DFT results

| Crystal | Space group | Case | Theory | Remark | Result | observed |
|---|---|---|---|---|---|---|
| trigonal Re4S3Se5 | P3m1 | - | r2SCAN+D3(BJ) | - | mean NN distance 2.444 angstrom; Re-site bond length averaged over the 6 nearest neighbours 2.463 angstrom | - |
| FeB-type titanium monosilicide | - | +3.38% shear, axes [100] and [010] | DFT-HSE06 | - | theoretical E_gap 0.00 eV | unstrained TiSi (Pnma): band gap 0 eV (metallic, no gap) |
| monoclinic Te3SeO12 | P2 | - | MACE-MPA-0 (machine-learned potential) | - | transverse acoustic velocity vT in polycrystalline form 2.694 km/s; Debye temperature from elastic constants 379.3 K | - |
| tetragonal Al2Te3 (aluminum telluride) | I41md | - | DFT (LDA) | doubtful: it includes the strain energy of another functional's geometry | formation energy from the elements -0.36 eV/atom | Al2Te3 (phase not stated): formation enthalpy -0.6612 eV/atom |
| monoclinic SnWS4 | P2/m | - | optB88-vdW | - | softest optical mode frequency at q = 0 (negative if unstable) -57.47 cm⁻¹ | - |
| orthorhombic InB4P5 | Imm2 | - | DFT-PBEsol | - | DOS within ~0.2 eV of EF 0.125 states/eV per atom; G_VRH 85.41 GPa; VRH-averaged elastic modulus E 210.5 GPa; polycrystalline Poisson's ratio ν (Hill average) 0.232; estimated Vickers hardness (empirical correlation) 12.90 GPa; longitudinal sound speed in the polycrystalline material 7.991 km/s | - |
| rhombohedral Zn5SeTe4 | R-3m | - | DFT-PBEsol | - | incompressibility 67 GPa | - |
| BaNi3Ag2 | P6/mmm | - | MACE-MPA-0 (machine-learned potential) | - | softest optical mode frequency at q = 0 (negative if unstable) 38.58 cm⁻¹ | - |
| rhombohedral FrBiBr6 | R-3 | (11-20) plane strained biaxially by +0.75% | PBE0-1/3+SOC | - | atomic volume 40.6 Å³/atom | - |
| monoclinic Pb5C4Ge | Cm | - | DFT-PBEsol | without LO-TO splitting | highest Γ-point phonon frequency 514 cm⁻¹ | - |
| monoclinic TiSe2 (titanium diselenide) | P21/c | - | CHGNet 0.3.0 (machine-learned potential) | - | softest optical mode frequency at q = 0 (negative if unstable) 53.62 cm⁻¹ | - |
| orthorhombic In3AlNAs3 | Pmm2 | at p = 2 GPa | DFT-r2SCAN | - | softest optical mode frequency at q = 0 (negative if unstable) 36.92 cm⁻¹ | - |
| hexagonal TiTa3N4 | P-6m2 | - | r2SCAN-L | - | DOS within ~0.2 eV of EF 0.461 states/eV per atom | - |
| tetragonal CaMgAu2Si | I-4m2 | with the lattice vectors of CaMgAu2Al | r2SCAN+SOC | - | DOS within ~0.2 eV of EF 0.505 states/eV per atom | - |
| monoclinic TiNb3B4 | Cm | - | DFT-PBEsol | - | softest optical mode frequency at q = 0 (negative if unstable) 232.5 cm⁻¹ | - |
| monoclinic PoSe2 | C2/m | - | rVV10 | doubtful: it relaxed to a cell whose proportions differ from the given one's by over 8% | atomic volume 29.8 Å³/atom | - |
| trigonal YPd2AlGa2 | P-3m1 | - | DFT-PBEsol | without LO-TO splitting | highest Γ-point phonon frequency 274 cm⁻¹ | - |
| cubic Ca3Y | Pm-3m | - | DFT-HSE06 | - | atomic volume 40.6 Å³/atom | - |
| rhombohedral AuInPd | R-3m | - | DFT-PBEsol | without LO-TO splitting | highest Γ-point phonon frequency 179 cm⁻¹ | - |
| trigonal ZnGeTeO6 | P312 | - | DFT-HSE06 | - | theoretical direct band gap 4.071 eV | - |
| cubic Pt2Al | Fm-3m | - | vdW-DF3-opt2 | - | DOS within ~0.2 eV of EF 0.317 states/eV per atom; mean Fermi velocity ⟨vF⟩ 9.599 10⁵ m/s | - |
| Heusler TiPd2In | - | - | rVV10 | - | incompressibility 140 GPa | - |
| orthorhombic MnFe2Sn3 | Cmmm | - | DFT-PBEsol | - | atomic volume 17.3 Å³/atom | - |
| rhombohedral Cd3Mg2Se2Te3 | R3m | - | HISS | - | theoretical direct band gap 1.711 eV; mh* (harmonic average over directions) 0.383 m₀ | - |